Calculated properties

1. WRu3 [Pm-3m]: PBE atomic volume 14.4 Å3/atom
2. InGaAsSb [Pmm2], +1.5% biaxial strain in the (010) plane: PBEsol atomic volume 29.0 Å3/atom